DFT results

formula & system & theory & remark & dissociation energy at 0 K [eV] \\
\hline
the gas-phase dissociation Hf(SiCl3)(NMe2)3⁺ (rearranged) → Hf(NMe2)3 + SiCl3⁺ & - & ωB97M-V//ωB97X-D3(BJ) & not checked against measurements & 4.01 \\
gas-phase dissociation GeH2(NMe2)⁺ → GeH2 + NMe2⁺ (rearranged) & - & ωB97M-V//ωB97X-D3(BJ) & not checked against measurements & 1.31 \\
gas-phase dissociation MoCl4(thf)2⁺ → MoCl4(thf)⁺ + THF & thf: tetrahydrofuran & ωB97M-V//ωB97X-D3(BJ) & not checked against measurements; far from the other functionals & 1.36 \\
the gas-phase dissociation Co(CO)(NO)(PMe3)⁺ → Co(CO)(PMe3)⁺ + NO & - & ωB97M-V//ωB97X-D3(BJ) & not checked against measurements; spin-contaminated & 0.81 \\
gas-phase dissociation IrCp(CO)(NCMe)⁺ (rearranged) → Ir(CO)(NCMe)⁺ + Cp & NCMe: acetonitrile & ωB97M-V//ωB97X-D3(BJ) & not checked against measurements & 4.20 \\
the gas-phase dissociation LaH(NMe2)2⁻ → La(NMe2)2⁻ + H & - & ωB97M-V//ωB97X-D3(BJ) & not checked against measurements & 2.70 \\
the gas-phase dissociation Ti(GeH3)(NMe2)3⁻ → Ti(GeH3)(NMe2)2 + NMe2⁻ & - & ωB97M-V//ωB97X-D3(BJ) & not checked against measurements & 4.00 \\
the gas-phase dissociation MnCp(CO)(OH2)⁺ → MnCp(CO) + H2O⁺ & - & ωB97M-V//ωB97X-D3(BJ) & not checked against measurements & 7.35 \\
the gas-phase dissociation TaF4(NiPr2)⁺ → TaF4 + NiPr2⁺ (rearranged) & - & ωB97M-V//ωB97X-D3(BJ) & not checked against measurements; the ion is at best metastable & -0.05 \\
Fe(CO)3(PF3)⁻(g) → Fe(CO)3(g) + PF3⁻(g) & - & ωB97M-V//ωB97X-D3(BJ) & not checked against measurements & 3.86 \\
gas-phase dissociation SnMe3(NiPr2)⁻ → SnMe2(NiPr2)⁻ + CH3 & - & ωB97M-V//ωB97X-D3(BJ) & not checked against measurements; the ion is at best metastable & 0.52 \\
the gas-phase dissociation CoFCl(tmeda)⁻ (in loosely held pieces) → CoCl(tmeda) + F⁻ & tmeda: tetramethylethylenediamine & ωB97M-V//ωB97X-D3(BJ) & not checked against measurements & 2.12 \\
the gas-phase dissociation GeH2(NMe2)2⁺ → GeH2(NMe2) + NMe2⁺ (rearranged) & - & ωB97M-V//ωB97X-D3(BJ) & not checked against measurements & 1.30 \\
gas-phase dissociation ZrCl3(dmae)⁺ (rearranged) → ZrCl2(dmae) + Cl⁺ & dmae: 2-dimethylaminoethoxo & ωB97M-V//ωB97X-D3(BJ) & not checked against measurements & 9.51 \\
gas-phase dissociation Zn(NiPr2)⁺ → Zn + NiPr2⁺ (rearranged) & - & ωB97M-V//ωB97X-D3(BJ) & not checked against measurements; a ground state's spin is unsure; the ion is at best metastable & -1.93 \\
reaction GaCl2(NiPr2)⁺(g) → GaCl(NiPr2)(g) + Cl⁺(g) & - & ωB97M-V//ωB97X-D3(BJ) & not checked against measurements; the ion is at best metastable & 9.48 \\
gas-phase dissociation Y(NMe2)2(OH)⁻ → Y(NMe2)(OH)⁻ + NMe2 & - & ωB97M-V//ωB97X-D3(BJ) & not checked against measurements & 3.05 \\
gas-phase dissociation La(OH)(OiPr)2⁺ → La(OiPr)2⁺ + OH & - & ωB97M-V//ωB97X-D3(BJ) & not checked against measurements & 1.69 \\
the gas-phase dissociation MnCp(CO)2(NCMe)⁺ → Mn(CO)2(NCMe)⁺ (rearranged) + Cp & NCMe: acetonitrile & ωB97M-V//ωB97X-D3(BJ) & not checked against measurements; the double hybrid and the other functionals disagree & 3.08 \\
the gas-phase dissociation TeCl(NiPr2)⁺ → Te(NiPr2) + Cl⁺ & - & ωB97M-V//ωB97X-D3(BJ) & not checked against measurements; the ion is at best metastable & 8.12 \\
gas-phase dissociation Mo(acac)3⁺ → Mo(acac)2 + acac⁺ (rearranged) & acac: acetylacetonato & ωB97M-V//ωB97X-D3(BJ) & not checked against measurements & 6.60 \\
gas-phase dissociation Sc(iPr)Cl2⁻ (rearranged) → Sc(iPr)Cl⁻ (rearranged) + Cl & - & ωB97M-V//ωB97X-D3(BJ) & not checked against measurements & 5.64 \\
the gas-phase dissociation W(PF3)4⁻ → W(PF3)3 + PF3⁻ & - & ωB97M-V//ωB97X-D3(BJ) & not checked against measurements & 4.68 \\
gas-phase dissociation V(NtBu)H3⁺ (rearranged) → VH3⁺ (rearranged) + NtBu & - & ωB97M-V//ωB97X-D3(BJ) & not checked against measurements; unsure, as CCSD(T) disagrees; spin-contaminated; lacks the spin-orbit correction & 4.55 \\
gas-phase dissociation IrCp(NCMe)⁻ → Ir(NCMe) + Cp⁻ & NCMe: acetonitrile & ωB97M-V//ωB97X-D3(BJ) & not checked against measurements; the ion may have a lower form & 3.50 \\
the gas-phase dissociation BH(tBu)2⁺ → B(tBu)2⁺ + H & - & ωB97M-V//ωB97X-D3(BJ) & not checked against measurements & 1.01 \\
the gas-phase dissociation Y(allyl)3⁻ → Y(allyl)2 + allyl⁻ & - & ωB97M-V//ωB97X-D3(BJ) & not checked against measurements & 3.01 \\
gas-phase dissociation Hf(NMe2)3(NSi2H6)⁻ → Hf(NMe2)2(NSi2H6) + NMe2⁻ & - & ωB97M-V//ωB97X-D3(BJ) & not checked against measurements; the ion is at best metastable & 3.41 \\
gas-phase dissociation VH(OEt)3⁻ → V(OEt)3⁻ + H & - & ωB97M-V//ωB97X-D3(BJ) & not checked against measurements & 2.89 \\
gas-phase dissociation MgCpPh⁺ → MgPh + Cp⁺ & - & ωB97M-V//ωB97X-D3(BJ) & not checked against measurements & 4.18 \\
gas-phase dissociation MnCp(CO)2(N2)⁺ → Mn(CO)2(N2)⁺ + Cp & - & ωB97M-V//ωB97X-D3(BJ) & not checked against measurements; the double hybrid and the other functionals disagree & 3.34 \\
gas-phase dissociation Mg(NH2)(NHtBu)⁺ → Mg(NH2)⁺ + NHtBu & - & ωB97M-V//ωB97X-D3(BJ) & not checked against measurements & 2.88 \\